Simulation summary

## Si dangling bond with three Si back-bonds in the near-interface region of Si(001) covered by Al2O3, 0.5 Å into the Si from interface 2, the lower (001) face of Si against Al2O3, total charge 0, reaction: Si• + HF → Si-F + H
r2SCAN meta-GGA results
remark: one path at one site in one model; the released atom ends up bonded, not free; an end point may not be fully relaxed; the path dips below its end; the products have a lower arrangement; not checked against measurements
reaction energy: -0.21 eV

## bare Ru(0001) surface, surface Ru atom (bonded to H and 9 Ru; level with the adsorbate-free surface's top heavy atom; one of 2 alike) beside reacted HCOOH (split into CHO2 (on Ru) and H (on Ru)), coverage 0.99 per nm²
PBEsol ΔSCF on r²SCAN+rVV10 geometries results
remark: other products may be lower
Ru 3d5/2 core-level binding energy relative to EF (calibrated against one experimental peak): 279.63 eV
ΔBE(Ru 3d5/2) vs. the substrate peak: -0.37 eV